Calculated properties

Crystal, Space group, Case, Functional, Remark, Result
La4O, Pm-3m, -, BEEF-vdW, -, enthalpy of formation -1.15 eV per atom
lanthanum zirconium oxide La₂Zr₂O₇, "C2/m, monoclinic", -, r²SCAN, -, average nearest-neighbor distance around Zr (CN = 4) 1.998 Å
Lu₂Zr₂O₇ pyrochlore, -, -, GGA-PBEsol, -, bulk modulus B0 178 GPa
lead strontium sulfide Pb₂SrS₃, "P3̄m1, trigonal", -, MACE-MPA-0 (machine-learned potential), -, mean atomic volume 27.5 Å³ per atom
TlSiP, "R3m, rhombohedral", -, PET-OMAD-S (machine-learned potential), -, bulk modulus B0 61 GPa
Sc5Al3N8, Pmmm, -, r²SCAN, -, mean atomic volume 10.3 Å³ per atom
In5As4Sb, R3m, -, r²SCAN, -, mean atomic volume 29.8 Å³ per atom
ZnSiN₂, "R3m, rhombohedral", in the ZnGeN₂ lattice, r²SCAN, without LO-TO splitting, highest phonon wavenumber at q = 0 (without LO–TO splitting) 953 1/cm
calcium chromium oxide CaCrO₄, "I4₁/amd, tetragonal", at a pressure of 2.5 GPa, B3LYP, -, calculated minimum direct energy gap 3.875 eV
Cs₂Li₂MgZnS₄, "C222, orthorhombic", -, PET-OMAD-S (machine-learned potential), -, enthalpy of formation -1.30 eV per atom
Sr₂Fe₂OS₂Cl₂, "I4/mmm, tetragonal", uniaxially strained by -2% along [001], r²SCAN, -, average Poisson strain 0.345 %
sodium indium gallium iodide NaIn₂GaI₄, "P2/m, monoclinic", -, r²SCAN, -, calculated band gap Eg 1.59 eV
intermetallic Ti₄Al₃, "P6/mmm, hexagonal", -, MACE-MPA-0 (machine-learned potential), -, mean atomic volume 16.4 Å³ per atom
CuAgZnSiSe₄, "I4̄, tetragonal", -, LDA, -, mean atomic volume 22.0 Å³ per atom
LaYSeTe, "R3m, rhombohedral", -, vdW-DF3-opt2, -, mean atomic volume 28.3 Å³ per atom
MgOF, C2/m, -, PBEsol+D3, -, enthalpy of formation -2.61 eV per atom